DFT results

Formula; System; Functional; Remark; Result
wurtzite AlN co-doped with In (4.17% of cation sites) and Lu (4.17% of cation sites); fully relaxed, one Al44In2Lu2N48 SQS, uniform switching through the layered hexagonal (P6_3/mmc) structure; r2SCAN meta-GGA; "the same calculation in r2SCAN+rVV10 missed its lab check; real films switch at far lower fields"; "theoretical intrinsic coercivity from the steepest slope of the polarization-reversal path, forward 31.6 MV/cm; backward intrinsic coercive field (maximum-slope estimate from the switching path) 31.1 MV/cm"
amorphous Al3O3N; reaction Al-N + H2 → Al-H + H-N of one molecule with one Al-N bond, at one 1.93 Å bond picked for a low product, with the attacked Al bonded to 2 O and 2 N, and the leaving N to 4 Al at angles of 100°, 107° and 107° to the bond, at the transition state; r2SCAN+rVV10; "a learned potential made the glass; other bonds change too"; "ν_imag (rest of the glass frozen) 700 1/cm; interatomic distance from the attacked Al center to the leaving-group N 2.70 angstrom; separation between the Al under attack and the incoming molecule's attacking H 1.81 angstrom; distance between the attacking H of the molecule and the transferred H 0.89 angstrom; r(leaving N···transferred H) 1.47 angstrom"